SiO$_2$ on Si$_{0.75}$Ge$_{0.25}$(001) pseudomorphic to Si, Ge atom (bonded to 3 Si at 2.42 to 2.71 Å and 1 Ge at 2.44 Å; 3.5 Å from the defect's centre; 6.5 Å into the Si0.75Ge0.25 from the other interface) at a Si vacancy (charge -2; 8.9 Å into the Si0.75Ge0.25 from the interface) in a stack
functional: HSE06 ΔSCF
remark: atoms' shifts narrowly missed their lab check; one small model of the interface; the alloy is an ordered stand-in
Ge 2p core-level shift relative to the mean binding energy inside defect-free Si$_{0.75}$Ge$_{0.25}$: -0.96 eV

diamond-cubic Ge (space group Fd$\bar{3}$m), As–Sb complex (As$_{Ge}$–Sb$_{Ge}$), at the measured lattice, charge 0, atom: Ge with 1 As at 2.43 Å and 3 Ge at 2.45 to 2.46 Å, 2.4 Å from the defect
functional: r²SCAN ΔSCF
remark: such values missed their lab check; one k-point can split like atoms by about 0.3 eV
ΔE$_B$(Ge 2p) relative to the perfect crystal: 0.03 eV
initial-state Ge 2p binding-energy shift with respect to the pristine crystal: 0.08 eV
final-state term of the Ge 2p CLS (referenced to the defect-free bulk): -0.05 eV